Simulation summary

## Ir in place of one Si atom 0.7 Å below the Si/Ti-terminated TiSi(210) surface, axes b < c < a
RPBE on rescaled rev-vdW-DF2 geometries results
remark: the same calculation in rev-vdW-DF2 missed its lab check on pure metals
substitution energy of Ir for Si relative to bulk Ir and bulk Si: 0.33 eV
segregation energy E_seg with respect to the same type of site at a depth of 5.0 Å (negative if this site is favoured): -0.30 eV